{"compound": "monoclinic Ca2LaNi4Al2", "space_group": "#12", "method": "DFT-r2SCAN", "G [GPa]": 27.3, "Young's modulus E [GPa]": 72.5, "Poisson ratio (ν)": 0.33, "ρ [g cm⁻³]": 4.92, "inverse volume compressibility [GPa]": 69.3, "universal anisotropy": 0.67}